Simulation summary

| Formula | Theory | Remark | Result |
|---|---|---|---|
| Ta<sub>2</sub>C(01−12)–Pb(111) interface | r²SCAN+rVV10 | - | work of separation 2.31 J/m^2; metal–substrate work of adhesion W<sub>a</sub> (not exceeding 2σ_metal) 0.93 J/m^2; wetting angle 0 deg; interface spacing 1.97 Å |
| HfS<sub>3</sub>(001)/PbTe(100) | r²SCAN+rVV10 | - | work of separation 0.33 J/m^2; minimum interfacial distance 3.49 Å; interfacial dipole shift 0.01 eV |
| SrF<sub>2</sub>(110) on tetragonal BaTiO<sub>3</sub>(110) | r²SCAN+rVV10 with HSE06 band edges | - | barrier height for holes going from the film to the substrate -3.11 eV; barrier height for electrons going from the substrate to the film 2.68 eV |
| crystalline Zr<sub>3</sub>VN<sub>4</sub>/a-ZrO<sub>2</sub>, with 2 O/nm² at the interface | r2SCAN | a learned potential made the glass; this method failed its lab check | metal gate effective work function 3.786 eV |